Al3B3N3Sb2P (P31m) / LDA (remark: doubtful: it includes the strain energy of another functional's geometry) / energy of mixing from AlBNP and AlBNSb in the P3m1 structure -5.049 meV/atom